Calculated properties

When Na incorporated on the Ba sublattice (Na_Ba) in BaCu₃O₄ in #65 (1 out of 4) is calculated with r2SCAN, the DOS within ~0.4 eV of EF is 0.141 states/eV per atom, the spin polarization ratio near the Fermi energy is 73.68 %, the total spin moment per cell is 3 μ_B and the highest spin magnetic moment among all atomic sites is 0.515 μ_B. When a Ta₃W₄Mo(110) slab in #123 (film thickness 4.5 Å) is calculated with PBEsol, the DOS within ~0.2 eV of EF is 1.405 states/eV per atom. We ran N12 on KGeTe₃ in #2 and found that its directionally averaged hole effective mass (harmonic mean) is 0.738 m0. When a Bi₂AsSe(11-20) slab in #166 (film thickness 10.2 Å) is calculated with PBEsol, the DOS within ~0.2 eV of EF is 0.204 states/eV per atom. When an AuAg₃In(11-20) slab in #160 (film thickness 5.9 Å) is calculated with PBEsol, the work function φ is 4.3 eV. When a neutral missing Ge atom (V_Ge) (4-fold site) in Ru₃Ge₇ in #229 (cell size N_atoms = 40) is calculated with BEEF-vdW, the DOS within ~0.4 eV of EF is 0.479 states/eV per atom. When an AgBSe₂(110) slab in #122 (film thickness 10.0 Å) is calculated with r2SCAN, the E_vac − E_VBM is 5.6 eV. When Ca substituting for Sn in L12 Ni3Sn in Pm-3m (1 in 8) is calculated with HSE12, the DOS within ~0.4 eV of EF is 0.459 states/eV per atom. We ran PBEsol on a neutral Ru-on-W antisite in WRu3Ge4 in R3 (32-atom cell, from the pure elements) and found that its formation enthalpy is -0.9 eV. We ran HSE06 on a neutral In antisite on the Bi site (In_Bi) in InBiO₄ in #13 (24-atom cell, chemical potentials of the pure elements) and found that its formation enthalpy is 1.3 eV. When Tl₂PbI₄ in #12 is calculated with HSE06, the calculated band gap is 2.7 eV. When a NaCaClBr₂(100) slab in #63 (film thickness 4.1 Å) is calculated with PBEsol, the conduction band minimum below the vacuum level is 2.8 eV. We ran PBEsol on a MgNi₆Ga₈(10-11) slab in #148 (film thickness 11.2 Å) and found that its γ_surf is 1.8 J/m2. When the (101) surface of YNi2Cu4 in I4/mmm (7.6 Å film) is calculated with r2SCAN, the γ_surf is 1.9 J/m2. When Si incorporated on the O sublattice (Si_O) (4-fold site) in tetragonal SrTiO₃ (1 out of 24) is calculated with r2SCAN, the substitutional energy is 10.9 eV. When a thin (110)-oriented layer of CeAl (t ≈ 9 Å, outermost Ce atoms replaced with La) is calculated with PBEsol, the net magnetization is 0.3 μB/atom. We ran PBEsol on a SnHgS₂(110) slab in #2 (film thickness 9.2 Å) and found that its calculated band gap is 0.0 eV. We ran r2SCAN on CuNi5Ag6Al4 in Fmm2 and found that its atomic volume is 14 A^3/atom. When Sb incorporated on the S sublattice (Sb_S) (4-fold site) in AgBS₂ in #161 (1 out of 12) is calculated with PET-MAD-S 1.6 (machine-learned potential), the substitutional energy is 2.4 eV. We ran r2SCAN on the (001) surface of ThCrS3 in Pnma (11.7 Å film) (remark: not the ground state) and found that its DOS within ~0.2 eV of EF is 0.147 states/eV per atom, its spin polarization ratio near the Fermi energy is 99.67 % and its highest spin magnetic moment among all atomic sites is 3.455 μ_B. We ran r2SCAN on Cl incorporated on the O sublattice (Cl_O) (site 1 of 2) in Rb₄RhO₅ in #79 (1 out of 15) and found that its cell parameter a is 8.498 Å, its c lattice constant is 5.758 Å, its avg. dopant–NN distance is 2.581 Å and its per-atom volume change ΔV/V0 is 5.096 %. We ran BEEF-vdW on neutral H at an interstitial site (Hᵢ) in Cd₅ZnS₅Te in #8 (36-atom cell, chemical potentials of the pure elements) (remark: doubtful: it includes the strain energy of another functional's geometry) and found that its formation enthalpy is 1.9 eV. When a zinc-blende InP(110) slab in #216 (film thickness 6.2 Å) is calculated with r2SCAN, the conduction band minimum below the vacuum level is 4.5 eV. As measured, the (110) surface of InP (F-43m) has an electron affinity of 4.38 eV (single crystal, (110) face, photoelectric threshold minus gap). When an ordered InAs₀.₅Sb₀.₅(110) slab in #26 (film thickness 15.4 Å) is calculated with PBEsol, the γ_surf is 0.4 J/m2. When a Nb₂W₃Mo₄(11-20) slab in #164 (film thickness 8.9 Å) is calculated with r²SCAN+SOC, the DOS within ~0.2 eV of EF is 0.655 states/eV per atom. When a neutral Au antisite on the Nb site (Au_Nb) (next to 14 Nb) in Nb₅Au₂ in #139 (Au-rich limit, 35-atom supercell) is calculated with r2SCAN, the formation enthalpy is 0.0 eV. When Zr₂MoB₆ in #191 is calculated with PBEsol, the lowest zone-center optical phonon frequency (negative if imaginary) is 205.1 cm⁻¹. When a (11-20) film of MgZn3Te4 (about 11 Å thick, with Se for the outermost Te) is calculated with HSE06, the conduction band minimum below the vacuum level is 3.0 eV. We ran PBEsol on the (0001) surface of NiSn3 in P63/m (7.9 Å film) (remark: doubtful) and found that its DOS within ~0.2 eV of EF is 0.561 states/eV per atom. We ran r2SCAN on a thin (110)-oriented layer of LaY₃In₂ (~9 Å slab cut parallel to {10-10} of the hexagonal parent structure, with Ga occupying the outermost In sites) and found that its work function φ is 3.4 eV. We ran HSEsol on a CaPd₄Ga₂Al(10-10) slab in #166 (film thickness 5.0 Å) (remark: doubtful) and found that its DOS within ~0.2 eV of EF is 0.284 states/eV per atom. When IrRhZnAl in P-43m is calculated with r2SCAN, the isotropic Poisson ratio (VRH) is 0.278, the vL (polycrystal) is 5.612 km/s, the vt (polycrystal) is 3.114 km/s and the θD from elastic constants is 435.5 K.